DFT results

When C on the N site (site 4 of 4) in Zr3Ti4N7 [#166] (with 14.3% carbon) is calculated with DFT-r2SCAN, the lattice constant a is 3.129 Å, the c lattice constant is 53.19 Å, the avg. dopant–NN distance (6 neighbors) is 2.262 Å and the relative change in volume per atom is 1.372 %.
We ran DFT-r2SCAN on HfZrBi [Pnma] and found that its lattice constant a is 7.525 Å, its b is 3.944 Å, its c lattice constant is 9.501 Å, its D_calc is 11.28 g/cm³, its average nearest-neighbor distance ⟨d_NN⟩ is 2.985 Å and its shortest interatomic distance d_min is 2.951 Å.
We ran DFT-r2SCAN on I on the Te site (site 1 of 5) in Cd8Se3Te5 [#156] (with 6.67% iodine) and found that its lattice constant a is 4.554 Å, its c lattice constant is 29.59 Å, its avg. dopant–NN distance (4 neighbors) is 3.075 Å and its relative change in volume per atom is 1.193 %.
When Cd substituting for Bi in Zn2BiVO6 [P-1] (1 in 4) is calculated with DFT-HSE06, the lattice constant a is 5.701 Å, the b is 6.865 Å, the c lattice constant is 6.926 Å, the avg. dopant–NN distance (3 neighbors) is 2.298 Å and the relative change in volume per atom is -1.198 %.
We ran DFT-PBEsol on BaSnO3 [P4/mmm] (under -3% of biaxial strain in the (001) plane) and found that its lattice constant a is 4.001 Å and its c lattice constant is 4.206 Å.
We ran DFT-r2SCAN on Ge substituting for P in AgCuPS4 [I-4] (1 in 5) and found that its lattice constant a is 5.920 Å, its c lattice constant is 8.670 Å, its avg. dopant–NN distance (4 neighbors) is 2.215 Å and its relative change in volume per atom is 0.348 %.
We ran DFT-r2SCAN on Br on the Te site (site 2 of 2) in PdTe2 [#62] (on 1 of 16 sublattice sites) and found that its lattice constant a is 14.14 Å, its b is 4.065 Å, its c lattice constant is 5.313 Å, its avg. dopant–NN distance (3 neighbors) is 2.760 Å and its relative change in volume per atom is 0.275 %.
We ran DFT-r2SCAN on B on the C site in Sc8C2N3 [#12] (on 1 of 4 sublattice sites) and found that its lattice constant a is 11.36 Å, its b is 6.561 Å, its c lattice constant is 5.651 Å, its avg. dopant–NN distance (6 neighbors) is 2.333 Å and its relative change in volume per atom is 1.488 %.
We ran r2SCAN+D3(BJ) on Lu on the Sn site in 1T-SnSe2 (on 1 of 9 sublattice sites) and found that its lattice constant a is 3.861 Å, its c lattice constant is 6.056 Å, its avg. dopant–NN distance (6 neighbors) is 2.785 Å and its relative change in volume per atom is -0.889 %.
We ran DFT-r2SCAN on Sb on the P site (next to 1 Al and 3 Ga) in GaAl2PAs2 [#156] (on 1 of 8 sublattice sites) and found that its lattice constant a is 3.986 Å, its c lattice constant is 19.49 Å, its avg. dopant–NN distance (4 neighbors) is 2.576 Å and its relative change in volume per atom is 1.492 %.
When Cd on the Mg site (next to 3 Ir and 5 Rh) in Mg4IrRh3 [#166] (on 1 of 16 sublattice sites) is calculated with DFT-r2SCAN, the lattice constant a is 4.383 Å, the c lattice constant is 21.46 Å, the avg. dopant–NN distance (8 neighbors) is 2.714 Å and the relative change in volume per atom is 0.812 %.
We ran DFT-r2SCAN on Ga on the B site (6-fold site) in Ta7Ru6B8 [#175] (on 1 of 16 sublattice sites) and found that its lattice constant a is 9.476 Å, its c lattice constant is 3.204 Å, its avg. dopant–NN distance (6 neighbors) is 2.421 Å and its relative change in volume per atom is 2.170 %.